First-principles data

vdW-DF-cx gives Lu₄PtAuAg₂ intermetallic (R-3m) a formation energy of -0.72 eV/atom.